DFT results

Crystal	Space group	Theory	Result
CuBe$_2$GaSe$_4$	I$\bar{4}$2m, No. 121	r²SCAN	shear modulus 42 GPa; Young's modulus 107 GPa
W$_6$PoSe$_6$S$_5$	P31m, No. 157	a fit to the RPA's screening (on r2SCAN's bands)	inverse range of the screening 1.34 Å⁻¹
Zr$_3$Ti$_3$BBi$_2$	P$\bar{6}$2m, No. 189	r²SCAN	bulk modulus 118 GPa
V$_6$Ag$_3$C$_4$	P$\bar{3}$1m, No. 162	r²SCAN	density 7.29 g/cm³; energy above competing phases 70 meV/atom; cohesive energy 5.55 eV/atom; states at Fermi level 0.49 per eV per atom
Na$_3$Li$_4$Ag$_2$As$_3$	Cc, No. 9	HSE06	computed least direct gap 0.84 eV; computed band gap with spin-orbit coupling 0.77 eV
Ti3O4	I4/mmm	r²SCAN	shear modulus 119 GPa; Young's modulus 306 GPa
PbMgSe$_2$	R$\bar{3}$m, No. 166	r2SCAN+rVV10	volume 24.6 Å³/atom
Hf3C2Bi2	R-3m	r²SCAN	energy of formation -0.79 eV/atom